formula & symmetry & functional & result \\
\hline
Ba$_6$P$_3$Br$_2$Cl & No. 164 & r2SCAN+rVV10 & Cl 3p PDOS per atom integrated over occupied states 5.8; occupied Cl 3p band centre relative to the VBM -4.57 eV \\
NiMnNp$_2$S$_5$ & No. 36 & r2SCAN & Ni-3d N(E$_F$) per eV per Ni atom 0.61; Mn-3d N(E$_F$) per eV per Mn atom 0.11; Np-6d N(E$_F$) per eV per Np atom 0.060; Np-5f N(E$_F$) per eV per Np atom 0.55; S-3p N(E$_F$) per eV per S atom 0.13 \\